zinc-blende gallium monoarsenide, Cr incorporated on the Ga sublattice, charge -1, spin 2, about Cs symmetry, nucleus: Ga with 4 As at 2.43 to 2.47 Å, 3.99 Å from the atom with the most spin, mean of 2 alike / DD-PBE0 on HSE06 geometries / net unpaired spin inside the atomic Voronoi polyhedron: 0.017 electrons
HfSiO4 [I41/amd], vanadium (V, which isn't a vacancy) on Hf's site, charge -1, spin 1, about Cs symmetry, nucleus: V with 7 O at 2.01 to 2.28 Å, part of the defect and with the most spin / hybrid DFT (HSE06) / net unpaired spin inside the atomic Voronoi polyhedron: 1.898 electrons / PAW-sphere s spin population of the atom: 0.010 electrons / p-projected spin magnetization within the atom's PAW sphere: 0.012 electrons / atomic d spin population ρ<sub>d</sub> (PAW sphere): 1.853 electrons